Simulation summary

* WPS5 (C2/c, #15): AM05 (remark: doubtful: it includes the strain energy of another functional's geometry) heat of formation -0.22 eV/atom
* Hg7Se6Te (R3m): r2SCAN meta-GGA heat of formation -0.23 eV/atom
* CrNb4CN4 (I4mm, #107): GGA-PBEsol heat of formation -0.97 eV/atom
* InCa2 (I4/mmm, #139): r²SCAN+rVV10 (remark: doubtful: it includes the strain energy of another functional's geometry) heat of formation -0.40 eV/atom
* PtSeBr (C2/m, #12): r2SCAN meta-GGA (remark: doubtful: it includes the strain energy of another functional's geometry) heat of formation -0.42 eV/atom
* C2H4N2Te2 (P21/c): HSE06+D3(BJ) (remark: doubtful: it includes the strain energy of another functional's geometry) heat of formation 0.28 eV/atom
* tribromofluoromethane (CBr3F) (Pnma, #62): r²SCAN+D3(BJ)+SOC heat of formation -0.50 eV/atom
* indium(III) telluride (In2Te3) (Fddd, #70): GGA-PBEsol heat of formation -0.21 eV/atom; vs measured: In2Te3 (F-43m): formation enthalpy -47 kcal/mol (298 K)
* LaHf (Pm-3m): vdW-DF3-opt2 heat of formation 0.36 eV/atom
* Mo3Cr3Ge2 (R32, #155): PET-OMat-S (machine-learned potential) heat of formation -0.07 eV/atom
* Al2InPSb2 (Cm, #8): r2SCAN meta-GGA heat of formation -0.33 eV/atom
* CrV2TiN4 (Imma, #74), Imma order with 46% unlike pairs: SOGGA (remark: doubtful: it includes the strain energy of another functional's geometry) heat of formation -1.22 eV/atom